Calculated properties

Formula & Space group & System & Theory & Result \\
\hline
ZrTaAu8 & Cmmm & - & r²SCAN & N(E) within ~0.2 eV of EF 0.476 states/eV per atom \\
orthorhombic Ru5Ta & Cmmm & constrained to the TaNi5 lattice & HSE06 & N(E) within ~0.2 eV of EF 0.602 states/eV per atom \\
hexagonal TiSe2 (titanium diselenide) & P63mc & -1.6% isotropic strain within the (0001) plane & r²SCAN+D3(BJ) & N(E) within ~0.2 eV of EF 0.282 states/eV per atom; E_strained − E_unstrained 5.532 meV/atom; mean in-plane stress σ∥ (positive = tensile) -2.478 GPa \\
ZnSe & Fm-3m & - & WC & N(E) within ~0.2 eV of EF 0.365 states/eV per atom; Fermi-surface average of vF 4.796 10⁵ m/s \\
tetragonal HfIr2Zn & P4/mmm & - & HSE06 & N(E) within ~0.2 eV of EF 0.129 states/eV per atom \\
monoclinic Au4PdSn & C2/m & (010)-plane biaxial strain: +2.25%, cell clamped out of plane & r²SCAN & N(E) within ~0.2 eV of EF 0.336 states/eV per atom; E_strained − E_unstrained 14.80 meV/atom; mean in-plane stress σ∥ (positive = tensile) 5.544 GPa \\
orthorhombic As4Mo2TaW & Pmm2 & - & r²SCAN & N(E) within ~0.2 eV of EF 0.491 states/eV per atom \\
Zr4GaN2S & P-6m2 & - & HSE06 & N(E) within ~0.2 eV of EF 0.324 states/eV per atom \\
rhombohedral Ag4As2Sr & R-3m & - & r²SCAN+SOC & N(E) within ~0.2 eV of EF 0.081 states/eV per atom \\
Lu3SeP2 & Immm & - & PBEsol+U+SOC & N(E) within ~0.2 eV of EF 0.233 states/eV per atom \\
SnZr3CGe3 & P3m1 & - & PBEsol & N(E) within ~0.2 eV of EF 0.511 states/eV per atom \\
orthorhombic B4HfSc & Immm & - & HSE06 & N(E) within ~0.2 eV of EF 0.155 states/eV per atom \\
tetragonal NiV & P4/mmm & - & rMS-RPBEl & N(E) within ~0.2 eV of EF 0.896 states/eV per atom; Fermi-surface average of vF 3.701 10⁵ m/s \\
orthorhombic Li2Zn & Cmcm & - & HSE06 & N(E) within ~0.2 eV of EF 0.358 states/eV per atom \\
ZrHfAg & P4/nmm & on the lattice of ZrTaAg & PBEsol & N(E) within ~0.2 eV of EF 1.178 states/eV per atom; Drude plasma energy ħω_p averaged over directions 4.616 eV; intraband plasma energy for polarisation parallel to the basal plane 5.146 eV; Drude ħω_p (c-axis component) 3.311 eV; ⟨ρλ⟩ (orientational average) 8.552 10⁻¹⁶ Ω m²; (ρλ)_ab 6.708 10⁻¹⁶ Ω m² \\
Ga5N2P2As & R3m & on the lattice of Al5N2P2As & r²SCAN+SOC & N(E) within ~0.2 eV of EF 0.049 states/eV per atom \\